Computed values

HSE run on BeAg2SiTe3S in P1, triclinic finished: theoretical minimum direct band gap = 2.076 eV, hole conductivity effective mass (directional harmonic mean) = 0.282 m0
HSE run on BaYLiSSe2 in Cmcm, on the lattice of BaScLiSSe2 finished: theoretical minimum direct band gap = 2.508 eV